Computed values

When the (110) surface of IrPt4Ni5 (P4/mmm) (7.6 Å film) is calculated with DFT-PBEsol, the WF is 5.4 eV.
When the Zn4Cu2Y3(001) surface (C2/m) (22.7 Å film) is calculated with HSE12s, the WF is 3.1 eV.
We ran DFT-PBEsol on a film, in (10-10) orientation, of GaLa6Sb2 (about 15 Å thick (on the ordered crystal's own axes)) and found that its WF is 2.9 eV.
We ran DFT-PBEsol on the (101) surface of CaZn4Al2 (I4/mmm) (12.3 Å film) and found that its WF is 4.4 eV.
When the PdRh2(100) surface (I4/mmm) (6.7 Å film) is calculated with SOGGA, the WF is 4.7 eV.
We ran vdW-DF2 on the (110) surface of WRhPt (I4mm) (7.8 Å film) and found that its WF is 5.3 eV.
We ran DFT-PBEsol on the GaTi2(001) surface (Cmcm) (11.3 Å film) and found that its WF is 4.4 eV.
When the Ga2Pd2ScLa(10-10) surface (P-3m1) (15.4 Å film) is calculated with HSE03+SOC, the WF is 4.2 eV.
We ran DFT-HSE06 on the Sn4AuNi2(11-20) surface (R-3m) (8.4 Å film) and found that its WF is 4.6 eV.
We ran DFT (LDA) on a (11-20) film of NiAuSnSb (about 10 Å thick (on the ordered crystal's own axes), with Pb for the outermost Sn) and found that its WF is 4.6 eV.
When the (11-20) surface of Au2SnSb2 (R-3m) (8.2 Å film) is calculated with DFT-HSE06, the WF is 4.4 eV.
We ran DFT-PBEsol on the GaNi2Y(11-20) surface (R-3m) (12.3 Å film) and found that its WF is 4.2 eV.
When the Al3Co2Ti(110) surface (P4/mmm) (9.9 Å film) is calculated with DFT-HSE06, the WF is 4.4 eV.
When the Pt3Mg5(101) surface (I4/mcm) (4.7 Å film) is calculated with DFT-r2SCAN, the WF is 3.7 eV.
When the (100) surface of Ag4Zn (C2/m) (9.5 Å film) is calculated with vdW-DF3-opt2, the WF is 4.3 eV.
When the Zn2CuIrBa4(11-20) surface (P-6m2) (8.9 Å film) is calculated with GAM, the WF is 2.6 eV.